Computed values

Rh(111)/Ta(110)/Rh(111) heterostructure (fcc/bcc/fcc, 2 atomic planes of Ta), listed from the bottom up, matched at 11:9:11 surface cells, strained by up to 0.4%, each crystal's close-packed rows turned from the last one's by 5° then 5°, the two leads aligned by DFT (r2SCAN) (remark: an idealized interface) → areal Bader charge density of the bottom Rh -6.5 e/nm², areal Bader charge density of the Ta 13.0 e/nm², net Bader charge per unit area of the upper Rh -6.5 e/nm²
the fcc Rh(111) / about 10 Å of melt-quenched Ti3SiN4 / fcc Rh(111) junction, the lowest in energy of 3 small samples, listed from the bottom up, close-packed rows parallel, the two leads aligned by DFT (r2SCAN) (remark: a learned potential made the glass) → areal Bader charge density of the bottom Rh -4.9 e/nm², Q_Bader/A of the Ti3SiN4 10.3 e/nm², net Bader charge per unit area of the upper Rh -5.5 e/nm²